Simulation summary

[transition-state theory on HSE06-D3(BJ)//r²SCAN+rVV10] AlN(0001) with θ(NH₂) = 0.75 and θ(NH₃) = 0.25 per top-layer Al atom, reaction N-H* + HfCl4 → N-HfCl3* + HCl, 1.00 nm² cell, gas at 10 Pa (remark: not checked against measurements; the polar slab has an unscreened field): EA (Arrhenius) for volatile product desorption at 250 °C = 0.39 eV, common logarithm of k_des in s⁻¹ for the volatile product at 250 °C = 11.1
[HSE06] V_O near the a-Al₂O₃/a-In₃GaZn₂O₈ interface, 4.2 Å into the amorphous In3GaZn2O8 from interface 2, at a site bonded to 3 In, Fermi level at the VBM of amorphous In3GaZn2O8, against O2 molecules (remark: one site in one model; the defect moves or rebonds away from this site; not converged with the cell's size; a lower structure may be missing; not checked against measurements): formation energy for a defect charge of +2 = -2.16 eV
[rev-vdW-DF2] P in place of one Ru atom 0.7 Å below the Ru(10-10) surface, P relaxes off the site (remark: this method missed its lab check on pure metals): formation energy of substitutional P at the Ru site relative to PH₃(g) − 3/2 H₂(g) and Ru(s) = -1.55 eV, seg. energy (ref. like site at depth 4.6 Å, negative favors this site) = -1.84 eV
[PBEsol] wurtzite AlN co-doped with Ca (8.33% of cation sites) and Si (8.33% of cation sites), (0001) film at +3% biaxial strain, one quasi-random Al40Ca4Si4N48 cell (remark: not checked against measurements): a lattice parameter = 3.243 Å, cell parameter c = 4.924 Å
[PBEsol + Landauer transport] Si solute at the Σ9 (221)[1-10] STGB in bcc Mo, substituting for Mo, 3.36 solute atoms per nm² (remark: the same calculation in r2SCAN missed its lab check on pure metals' clean boundaries; may not be converged): excess specific resistance relative to the clean boundary = 0.186 fΩ m², RA = 1.03 fΩ m², mean electron reflectivity = 56.1 %, Landauer G/A = 0.5438 ×10¹⁵ S/m²
[HISS] an O vacancy near the interface of SiO2 on Si0.5Ge0.5(001) strained to Si, 4.5 Å into the amorphous SiO2 from interface 2, at a site bonded to 2 Si (remark: one site in one model; one charge is only metastable; the same calculation in HSE06 missed its lab check): (+1/0) charge transition level above the VBM of Si₀.₅Ge₀.₅ = -2.18 eV
[LC-ωPBE-D3(BJ)/SMD//B3LYP-D4 with no outer waters and a literature proton hydration energy] acid dissociation [Cu(NH₃)₃(H₂O)₂]²⁺ ⇌ [Cu(NH₃)₃(OH)]⁺ + H₂O + H⁺ in water (remark: the same calculation in ωB97M-V/SMD missed its lab check; the method's mean absolute error on like measurements is 4.1 log units): ionisation constant pKa at 25 °C = 8.9
[LAK on r²SCAN geometries] amorphous InGaZnO4, O atom (bonded to 1 In and 2 Ga; 3.14 Å from the defect) at an O vacancy (charge +2; the missing O was bonded to 3 In and 1 Ga; nearest metals In at 2.2 Å, Ga at 2.4 Å, In at 2.4 Å, In at 2.6 Å and Ga at 3.4 Å) (remark: such values missed their lab check; a learned potential made the glass): C_Q (e²qQ/h) of ¹⁷O = 3.47 MHz
[rev-vdW-DF2] Ag(111) (clean surface), ordered monolayer of the thiol C4H10S (R-SH → RS* + ½ H2, R = butyl), 3.97 molecules per nm², 2 per cell (remark: without the metal adatoms that real thiolates bind): number of gauche defects in the tails = 0 per cell, mean number of adsorbate–substrate bonds = 2.5 per molecule, average length of the bonds between the molecule's sulfur and surface silver = 2.61 Å
[PBE0-D3(BJ)/SMD//B3LYP-D4 with no outer waters] the aqueous conversion of [Cu(HO2)3(H2O)]⁻ (square planar, doublet, ligand bound by 3 O, protonated at O ×3) to [Cu(HO2)3]⁻ (T-shaped, doublet, ligand bound by 3 O, protonated at O ×3), balanced by liquid water; ligand, in any protonation state: peroxide (remark: not checked against measurements): standard-state Gibbs free energy change (25 °C) = 11.9 kJ mol⁻¹
[r²SCAN on HSE06 geometries] alpha-Al2O3 (space group R-3c), C on O's site, charge -1, spin 1/2, about C2 symmetry, nucleus: Al with 1 C at 1.88 Å and 5 O at 1.88 to 2.06 Å, 1.88 Å from the atom with the most spin, mean of 2 alike (remark: the isotropic part lacks core polarization): isotropic component of the aluminum-27 hyperfine interaction = -17.5 MHz, ²⁷Al dipolar hyperfine coupling b (A∥ = a_iso + 2b) = 3.44 MHz
[PBEsol] hcp Ru(0001) / 4 atomic planes of bcc Ta(110) / CsCl-type NiAl(110) junction, listed from the bottom up, matched at 15:12:8 surface cells, strained by up to 2.5%, each crystal's close-packed rows turned from the last one's by 4° then 4° (remark: the same calculation in r2SCAN missed its lab check; an idealized interface): work of adhesion (between the lower Ru and the Ta) = 5.43 J/m², ideal work of adhesion between the tantalum layer and the NiAl above it = 3.68 J/m2
[transition-state theory on RPBE//r²SCAN+rVV10] silanol-terminated SiO₂(101) in the α-cristobalite structure, αOH = 4.9 OH/nm² (single silanols only), reaction O-Hf(C5H5)(NMe2)2* + NH3 → O-Hf(C5H5)(NH2)(NMe2)* + HNMe2 (co-reactant's ligand exchange; following O-H* + HfCp(NMe2)3 → O-Hf(C5H5)(NMe2)2* + HNMe2; the grafted Hf is bonded to one O of the surface), 1.63 nm² cell (remark: r2SCAN+rVV10 missed its lab check on barriers; a higher saddle may lie on the way; a lower path may exist): log10(rate/s⁻¹) per free site from the gas at 1 Torr, 100 °C = -15.0, log10(rate/s⁻¹) per free site from the gas at 1 Torr, 200 °C = -11.4, log10(rate/s⁻¹) per free site from the gas at 1 Torr, 300 °C = -9.1, log10(rate/s⁻¹) per free site from the gas at 1 Torr, 400 °C = -7.4, log10(k/s⁻¹) from the adsorbed state at 100 °C = -7.9, log10(k/s⁻¹) from the adsorbed state at 200 °C = -3.7
[HSE06 on r²SCAN+rVV10 geometries] isolated slab with 8 metal-atom layers built from bulk ferroelectric Pca21 Hf₀.₅Zr₀.₅O₂ in the (101) orientation, polar axis c, Hf and Zr in alternate planes, with 1 × (O replaced by NH) on each face per 37 Å² cell (remark: not checked against measurements; includes the effect of the field from its faces' net charge): surface excess energy per unit area, averaged over the top and bottom surfaces and referenced to the crystal and free NH₃ and H₂O at 0 K = 2.194 J/m2, energy with respect to the bulk monoclinic (P21/c) phase and isolated NH₃ and H₂O molecules at 0 K = 696.5 meV per cation, total-energy change per substitution of NH for O on the bare film, with uptake of NH₃ and release of H₂O (negative when energetically favoured) = 0.915 eV
[PBE0-D3(BJ)/SMD//B3LYP-D4 with no outer waters and a literature proton hydration energy] protolytic equilibrium [Ge(HO₂)(OH)₃(H₂O)] ⇌ [Ge(HO₂)(OH)₄]⁻ + H⁺ in aqueous medium, ligand, in any protonation state: peroxide (remark: the same calculation in ωB97M-V/SMD missed its lab check; the method's mean absolute error on like measurements is 4.1 log units): ionisation constant pKa at 25 °C = 4.8
[r²SCAN+rVV10] wurtzite AlN co-doped with Ca on 4.17% of cation sites and O on 4.17% of anion sites, stress-free, one quasi-random Al46Ca2N46O2 cell: ρ = 3.265 g/cm3, effective polar phonon frequency normal to the c axis = 659 1/cm, effective IR-active phonon frequency for E ∥ c = 591 1/cm